Computed values

Task: estimate the PET-MAD-S 1.6 (machine-learned potential) result for Al substituting for Ga in GaBAs2 (R3m) (1 in 7).
Answer: substitution energy -0.15 eV

Q: What does MACE-MPA-0 (machine-learned potential) give for N substituting for O (4-fold site) in Sr2HfTiO6 (I4/m) (1 in 24)?
A: The substitution energy is 4.68 eV.

Q: What does GGA-PBE give for Mn substituting for Ga in a sheet of NiGa2S4 (1 in 8) (remark: not the ground state)?
A: The substitution energy is 0.49 eV.

Task: estimate the MACE-MPA-0 (machine-learned potential) result for a Ge(As) center (site 1 of 2) in ordered GaAs₀.₅Sb₀.₅ (Pmm2, No. 25) (1 of 6 replaced).
Answer: substitution energy 0.72 eV

Task: estimate the MACE-MPA-0 (machine-learned potential) result for Hf substituting for Ti in Mg2TiGeO6 (R3) (1 in 4).
Answer: substitution energy -0.94 eV

Q: What does PBE+D3(BJ) give for a Re(W) center (site 3 of 3) in MoW₃SSe₇ (P3m1, No. 156) (1 of 9 replaced)?
A: The substitution energy is 1.36 eV.

Task: estimate the r²SCAN result for an In(Hg) center (next to 4 Te) in Hg₂Cd₂SeTe₃ (R3m, No. 160) (1 of 8 replaced).
Answer: substitution energy -0.31 eV

Q: What does PET-OMat-S (machine-learned potential) give for a Ce(Si) center (site 1 of 2) in GeSi₂N₄ (P2₁/m, No. 11) (1 of 8 replaced)?
A: The substitution energy is 2.71 eV.

Q: What does r²SCAN+D3(BJ) give for an In(Si) center in orthorhombic SiS₂ (1 of 16 replaced)?
A: The substitution energy is 2.15 eV.

Task: estimate the PET-OMat-S (machine-learned potential) result for a Ga(V) center in VTiS₄ (P-3m1, No. 164) (-2.4% biaxial strain in the (0001) plane, 1/4 doping) (remark: doubtful: it includes the strain energy of another functional's geometry).
Answer: substitution energy 2.78 eV

Task: estimate the DFT-LDA result for Si substituting for N in InAlNSb (R3m) (1 in 7).
Answer: substitution energy 0.67 eV

Task: estimate the MACE-MPA-0 (machine-learned potential) result for a Sb(Ge) center in SnGe₂SiO₈ (C2, No. 5) (1 of 4 replaced).
Answer: substitution energy 1.82 eV

Q: What does GGA-PBE give for Zn substituting for Pt in Ir2PtCu2Al3 (Cmm2) (1 in 4)?
A: The substitution energy is 0.21 eV.

Task: estimate the PET-OMAD-S (machine-learned potential) result for a Se(N) center in ZrHfCN (P3m1, No. 156) (1 of 9 replaced).
Answer: substitution energy 3.31 eV

Task: estimate the r²SCAN result for a rubidium substitutional on potassium in F6 K1 Mg2 Na1 (P4/mmm) (1-in-4 replacement).
Answer: substitution energy 0.20 eV

Task: estimate the PET-MAD-S 1.6 (machine-learned potential) result for an As(Si) center (10-fold site) in PdRuSi₄ (R-3m, No. 166) (1 of 16 replaced).
Answer: substitution energy 0.50 eV

Task: estimate the DFT-LDA result for a Ga(Si) center (site 2 of 2) in ordered Si₀.₇₅Ge₀.₂₅O₂ (Cmmm, No. 65) (1 of 6 replaced) (remark: doubtful: it includes the strain energy of another functional's geometry).
Answer: substitution energy 4.68 eV

Task: estimate the DFT-LDA result for a Sn(Ga) center (site 2 of 3) in ordered In₀.₂₅Ga₀.₇₅Sb (R3m, No. 160) (1 of 12 replaced) (remark: doubtful).
Answer: substitution energy 0.58 eV

Q: What does DFT-LDA give for a S(N) center in rock-salt ZrN (1 of 16 replaced) (remark: doubtful: it includes the strain energy of another functional's geometry)?
A: The substitution energy is 2.68 eV.

Q: What does PBE+D4 give for a S(Se) center (site 7 of 7) in Ga₄BaSe₇ (Pc, No. 7) (1 of 14 replaced) (remark: doubtful: it includes the strain energy of another functional's geometry)?
A: The substitution energy is -0.37 eV.

Task: estimate the r²SCAN result for a S(C) center (next to 6 Zr) in NbZr₃C₄ (R-3m, No. 166) (1 of 16 replaced).
Answer: substitution energy -0.82 eV

Q: What does r²SCAN+D3(BJ)-ATM give for an Ag(Sn) center in SnGe₂O₆ (C2, No. 5) (1 of 4 replaced)?
A: The substitution energy is 7.86 eV.

Q: What does GGA-PBEsol give for Mn substituting for Fe in BaFe2Al9 (P6/mmm) (1 in 4)?
A: The substitution energy is 0.75 eV.

Task: estimate the SevenNet-l3i5 (machine-learned potential) result for a Li(Au) center in pyrite-type AuSb₂ (1 of 8 replaced).
Answer: substitution energy -0.25 eV